Simulation summary

When the reaction GeH3* → GeH* + H2(g) (elimination from an adsorbed fragment; the group's H leaves with one of its own H atoms) at two bonded surface atoms (Si-GeH3 and Si-H) on Si(110) surface with all other surface sites capped by H (1.25 nm² supercell) is calculated with r2SCAN+rVV10 (remark: the saddle covers only part of the step; the surface rearranged as it relaxed), the zero-point correction to the activation barrier is -0.11 eV.

We ran r2SCAN+rVV10 on the reaction SnCl4(g) + H* → SnCl3* + HCl(g) (exchange with a surface group; the two bonds swap partners) at a surface Ge atom next to Ge on H-covered Si(001)-2×1 (2.36 nm² cell) (remark: other bonds change too) and found that its zero-point correction to the activation barrier (from the adsorbed state) is -0.06 eV, its zero-point correction to the transition-state energy (relative to the separated reactants) is -0.04 eV and its zero-point correction to the reaction energy (from the separated reactants to the separated products) is -0.04 eV.

When the reaction SiH3(NiPr2) → SiH3* + NiPr2* (dissociative adsorption) on (2×2)-O/Ru(0001) with 1/4 ML of O at hcp sites (1.01 nm² supercell) is calculated with r2SCAN+rVV10, the zero-point correction to the activation barrier (from the adsorbed state) is -0.12 eV, the zero-point correction to the transition-state energy (relative to the separated reactants) is -0.13 eV and the zero-point correction to the adsorption energy before reaction is 0.00 eV.

We ran r2SCAN+rVV10 on the reaction Ga (adatom) + In (top layer) → Ga (top layer) + In (adatom) (an adatom's exchange into the top layer) on clean InN (112̄0) facet (1.40 nm² supercell) and found that its zero-point correction to the activation barrier (from an intermediate) is -0.01 eV and its zero-point correction to the reaction energy is 0.02 eV.

We ran r2SCAN+rVV10 on the reaction O-H* + O-SiH2I* → (O)2SiH2* + HI (later ligand exchange; following O-H* + SiH2I2 → O-SiH2I* + HI; the grafted Si is bonded to one O of the surface) on hydroxylated α-Al₂O₃ substrate, (0001) face, bridging OH site density 15.3 nm⁻² (1.37 nm² supercell) (remark: the saddle covers only part of the step) and found that its zero-point correction to the activation barrier is -0.03 eV.

We ran r2SCAN+rVV10 on the reaction O-Hf(OiPr)3* + H2O → O-Hf(OH)(OiPr)2* + iPrOH (co-reactant's ligand exchange; following O-H* + Hf(OiPr)4 → O-Hf(OiPr)3* + iPrOH; the grafted Hf is bonded to one O and one OH of the surface) on silanol-terminated SiO₂(101) in the α-cristobalite structure, α_OH = 4.9 OH/nm² (single silanols only) (1.63 nm² supercell) (remark: the reference surface relaxed to a lower form) and found that its zero-point correction to the activation barrier (from the adsorbed state) is -0.11 eV, its zero-point correction to the transition-state energy (relative to the separated reactants) is 0.00 eV, its zero-point correction to the adsorption energy before reaction is 0.11 eV and its zero-point correction to the reaction energy (from the separated reactants to the separated products) is 0.06 eV.

We ran r2SCAN+rVV10 on the reaction NH3(g) → NH2* + H* (dissociative adsorption; NH2 goes to the Si atom and H to the C atom) at two bonded surface atoms (bare Si and bare C) on 4H-SiC (112̄0) surface with the remaining sites H-covered (1.07 nm² supercell) and found that its zero-point correction to the activation barrier (from the adsorbed state) is -0.15 eV, its zero-point correction to the transition-state energy (relative to the separated reactants) is 0.01 eV, its zero-point correction to the adsorption energy before reaction is 0.16 eV and its zero-point correction to the reaction energy (from the separated reactants to the product) is 0.09 eV.

We ran r2SCAN+rVV10 on the etch step (*N)SiF3 + H2O(g) → *NH + SiF3(OH)(g) (H2O breaking the last Si-N back bond; once the site has reacted with 2 HF) on a-Si₃N₄ with coverages of 4.3 nm⁻² for F and 4.3 nm⁻² for NH (Si site with initial Si-F bond lengths of 1.57, 1.57 and 1.58 Å and Si-N of 1.68 Å, cleavage of the 1.68 Å bond, 1.16 nm² surface cell) (remark: one patch of a glass that a learned potential made; one site of one small amorphous model; the reference surface relaxed to a lower form; the surface is metastable, as it has a lower form) and found that its zero-point correction to the activation barrier (from the adsorbed state) is -0.09 eV, its zero-point correction to the transition-state energy (relative to the separated reactants) is 0.00 eV and its zero-point correction to the adsorption energy before reaction is 0.09 eV.

When the reaction Si2H6(g) → Si2H5* + H* (dissociative adsorption) at the two atoms of one dimer (bare Ge and bare Ge) on adsorbate-free Ge(001)-(2×1) strained biaxially by +1.5% in the surface plane (2.64 nm² supercell) is calculated with r2SCAN+rVV10, the zero-point correction to the activation barrier (from the adsorbed state) is -0.04 eV, the zero-point correction to the transition-state energy (relative to the separated reactants) is -0.02 eV, the zero-point correction to the adsorption energy before reaction is 0.02 eV and the zero-point correction to the reaction energy (from the separated reactants to the product) is 0.02 eV.